[HSE06] YCu2Si2 (I4/mmm), r2SCAN structure: specific Sharvin conductance, (001) plane = 0.460 ×10¹⁵ S/m², specific Sharvin conductance, (100) plane = 0.451 ×10¹⁵ S/m², specific Sharvin conductance, (110) plane = 0.425 ×10¹⁵ S/m², specific Sharvin conductance, (101) plane = 0.456 ×10¹⁵ S/m², specific Sharvin conductance, (111) plane = 0.432 ×10¹⁵ S/m²
[r²SCAN] filled β-Mn-type Mo3Pd2N, r2SCAN structure: specific Sharvin conductance, (001) plane = 0.149 ×10¹⁵ S/m², specific Sharvin conductance, (110) plane = 0.138 ×10¹⁵ S/m², specific Sharvin conductance, (111) plane = 0.142 ×10¹⁵ S/m²
[HSE06] ScNi4As2 (P4_2/mnm, #136), r2SCAN structure: specific Sharvin conductance, (001) plane = 0.635 ×10¹⁵ S/m², specific Sharvin conductance, (100) plane = 0.396 ×10¹⁵ S/m², specific Sharvin conductance, (110) plane = 0.429 ×10¹⁵ S/m², specific Sharvin conductance, (101) plane = 0.591 ×10¹⁵ S/m², specific Sharvin conductance, (111) plane = 0.559 ×10¹⁵ S/m²
[TASK] Mg (I4/mmm) (remark: not checked against measurements; the lattice has imaginary phonons at 295 K in one or more functionals): specific Sharvin conductance, (001) plane = 0.786 ×10¹⁵ S/m², specific Sharvin conductance, (100) plane = 0.782 ×10¹⁵ S/m², specific Sharvin conductance, (110) plane = 0.787 ×10¹⁵ S/m², specific Sharvin conductance, (101) plane = 0.783 ×10¹⁵ S/m², specific Sharvin conductance, (111) plane = 0.784 ×10¹⁵ S/m², ballistic conductance per area, mean over all planes = 0.782 ×10¹⁵ S/m²